Calculated properties

G0W0@r2SCAN run on amorphous In_2Ga_2Zn_1O_x (remark: a learned potential made the glass; larger cells give narrower gaps) finished: calculated electronic band gap, tail states included = 2.97 eV
r2SCAN+rVV10 run on a-TiO2 (remark: a learned potential made the glass) finished: calculated HOMO-LUMO gap, band tails counted = 3.01 eV
DD-RSH-CAM (Thomas-Fermi range) run on amorphous Sn-Zn oxide (Sn:Zn = 2:1) (remark: a learned potential made the glass; not checked against measurements; this method's gaps are too wide, to judge by measurements on In-Ga-Zn oxides; larger cells give narrower gaps) finished: calculated electronic band gap, tail states included = 3.85 eV
HSE06 run on amorphous ternary In-Nb-O oxide, In:Nb = 5:1 by atom count (remark: a learned potential made the glass; not checked against measurements; this method's gaps are too narrow, to judge by measurements on In-Ga-Zn oxides; larger cells give narrower gaps) finished: calculated electronic band gap, tail states included = 2.71 eV
PBEsol on r2SCAN+rVV10 cells run on a-Ta3N5 (remark: a learned potential made the glass) finished: calculated HOMO-LUMO gap, band tails counted = 1.41 eV
HSE06 on r2SCAN+rVV10 cells run on amorphous LaAlO3 (remark: a learned potential made the glass) finished: calculated HOMO-LUMO gap, band tails counted = 5.20 eV
r2SCAN run on amorphous ternary In-Mg-O oxide, In:Mg = 5:1 by atom count (remark: a learned potential made the glass; not checked against measurements; this method's gaps are too narrow, to judge by measurements on In-Ga-Zn oxides; larger cells give narrower gaps) finished: calculated electronic band gap, tail states included = 1.23 eV
G0W0@r2SCAN run on amorphous In_1Ga_4Zn_1O_x (remark: a learned potential made the glass; larger cells give narrower gaps) finished: calculated electronic band gap, tail states included = 3.59 eV
G0W0@r2SCAN run on amorphous In_4Ga_2Zn_3O_x (remark: a learned potential made the glass; larger cells give narrower gaps) finished: calculated electronic band gap, tail states included = 2.56 eV
DD-PBE0 run on amorphous In_4Ga_1Zn_1O_x (remark: a learned potential made the glass; larger cells give narrower gaps) finished: calculated electronic band gap, tail states included = 2.96 eV
DD-PBE0 run on amorphous In_2Ga_3Zn_1O_x (remark: a learned potential made the glass; larger cells give narrower gaps) finished: calculated electronic band gap, tail states included = 3.68 eV
DD-PBE0 run on amorphous InGaZnO4 (cooled at 3 K/ps) (remark: a learned potential made the glass; larger cells give narrower gaps) finished: calculated electronic band gap, tail states included = 3.54 eV
HISS run on amorphous In-Sn-Zn oxide (In:Sn:Zn = 1:1:1) (remark: a learned potential made the glass; not checked against measurements; larger cells give narrower gaps) finished: calculated electronic band gap, tail states included = 3.01 eV
G0W0@r2SCAN run on amorphous In-Ga-Zn oxide (In:Ga:Zn = 2:1:2) (remark: a learned potential made the glass; larger cells give narrower gaps) finished: calculated electronic band gap, tail states included = 2.67 eV